When a C atom (bonded to 3 H and C; 2.6 Å above the adsorbate-free surface's top heavy atom) of intact adsorbed AlEt2Cl on α-cristobalite SiO2(101) with 4.9 single silanols per nm² (coverage 0.61 per nm²) is calculated with PBEsol ΔSCF on r2SCAN+rVV10 geometries (remark: its lab check passed, but had no case like this), the core-level C 1s binding energy (from the vacuum level of the adsorbate-free surface, calibrated to one measured line) is 289.57 eV.